Computed values

formula & symmetry & system & theory & remark & result \\
\hline
fluorite-type lanthanum dihydride & - & - & PBEsol & - & electron-phonon coupling constant λ 0.194; electrons' mean free path at 300 K 10.78 nm \\
BaNa$_{4}$Sb$_{2}$ & R$\bar{3}$m & - & B3PW91 & - & calculated band gap 1.67 eV \\
In$_{2}$NNi$_{6}$ & Fm$\bar{3}$m & - & PET-OMAD-S (machine-learned potential) & - & volume 11.7 Å³/atom \\
BCuS$_{2}$ & I$\bar{4}$2d & -1% [110] uniaxial strain & PBEsol & - & static permittivity 9.7 \\
GeSi3O8 & Pmmm & - & PBEsol & - & volume 8.3 Å³/atom \\
Zr5Zn & P-62m & - & HSE06 & - & elastic constant C33 171.1 GPa; elastic constant C44 48.73 GPa; Poisson's ratio (Hill average) 0.270; longitudinal speed of sound in a polycrystal 4.976 km/s; transverse speed of sound in a polycrystal 2.792 km/s; elastic Debye temperature 330.2 K \\
Ba$_{3}$MgO$_{4}$ & Cmmm & - & r2SCAN+D3(BJ) & without LO-TO splitting & top optical phonon 466 cm-1 \\
NbNi$_{8}$ & I4/mmm & - & HISS & doubtful: the cell isn't fully relaxed & net moment 0.55 μB/atom \\
Na2TlPO4 & I-42m & - & GW (G₀W₀@r2SCAN) & - & calculated smallest direct gap 5.506 eV \\
Ga$_{2}$Pt$_{3}$Zn & P4/mmm & - & PET-OMat-S (machine-learned potential) & - & lowest optical phonon at the zone centre (negative if imaginary) 38.09 cm⁻¹ \\
Al$_{2}$La$_{2}$O$_{2}$SSe$_{3}$ & Pmc2$_{1}$ & - & PBEsol & - & energy of formation -2.19 eV/atom \\
Sc3IrGa2AlGe2 & Amm2 & - & PBEsol & - & bulk modulus 115 GPa \\